Computed values

Q: What does PBEsol give for the Ta-Al compound TaAl [P4/mmm]?
A: The density of electronic states g(E) within roughly 0.2 eV on either side of the Fermi level is 0.344 states/eV per atom, the average v_F is 5.453 10⁵ m/s, the C11 is 367.6 GPa, the C12 is 36.98 GPa, the C13 is 115.8 GPa and the C33 is 236.6 GPa.

Q: What does PBEsol give for B19 PtTi?
A: The density of electronic states g(E) within roughly 0.2 eV on either side of the Fermi level is 0.991 states/eV per atom and the average v_F is 3.369 10⁵ m/s.

Task: estimate the PW91 result for TaZr₂SbN₄ [P6̄m2].
Answer: density of electronic states g(E) within roughly 0.2 eV on either side of the Fermi level 0.403 states/eV per atom

Q: What does AM05 give for NbRuNiSi₂ (niobium ruthenium nickel silicide) [I4̄m2] (keeping the ZrRuNiSi₂ lattice)?
A: The density of electronic states g(E) within roughly 0.2 eV on either side of the Fermi level is 0.572 states/eV per atom.

Task: estimate the PW91 result for WTa₂CN₂ [P3m1].
Answer: density of electronic states g(E) within roughly 0.2 eV on either side of the Fermi level 0.112 states/eV per atom

Q: What does LDA give for lanthanum monoselenide (LaSe) [Fm3̄m] (keeping the LaSb lattice)?
A: The density of electronic states g(E) within roughly 0.2 eV on either side of the Fermi level is 0.640 states/eV per atom, the average v_F is 6.986 10⁵ m/s, the G_VRH is 17.72 GPa, the aggregate Young's modulus Y (VRH) is 43.83 GPa, the C11 is 66.79 GPa and the C12 is 8.25 GPa.

Q: What does WC give for ZrWC (zirconium tungsten carbide) [P3m1]?
A: The density of electronic states g(E) within roughly 0.2 eV on either side of the Fermi level is 0.563 states/eV per atom and the average v_F is 2.134 10⁵ m/s.

Task: estimate the PBE result for Zr₂CN [R3̄m].
Answer: density of electronic states g(E) within roughly 0.2 eV on either side of the Fermi level 0.254 states/eV per atom and average v_F 8.251 10⁵ m/s

Task: estimate the r2SCAN result for Ta₃WC₂ (tantalum tungsten carbide) [P3m1].
Answer: density of electronic states g(E) within roughly 0.2 eV on either side of the Fermi level 0.285 states/eV per atom, G_VRH 153.0 GPa, aggregate Young's modulus Y (VRH) 389.6 GPa, C11 508.7 GPa, C12 169.6 GPa and C13 170.6 GPa

Task: estimate the MS2 result for Heusler InCu₂Ti.
Answer: density of electronic states g(E) within roughly 0.2 eV on either side of the Fermi level 0.460 states/eV per atom and average v_F 4.660 10⁵ m/s

Q: What does LDA give for TaP [P-6m2] (on the lattice of MoP)?
A: The density of electronic states g(E) within roughly 0.2 eV on either side of the Fermi level is 0.157 states/eV per atom, the average v_F is 4.614 10⁵ m/s, the isotropically averaged Drude plasma energy is 2.571 eV, the in-plane Drude plasma frequency is 2.325 eV, the unscreened plasma frequency along c is 3.004 eV and the bulk resistivity × MFP, directional mean is 38.00 10⁻¹⁶ Ω m².

Task: estimate the TPSS result for B2 RuV [Pm3̄m].
Answer: density of electronic states g(E) within roughly 0.2 eV on either side of the Fermi level 1.560 states/eV per atom and average v_F 3.106 10⁵ m/s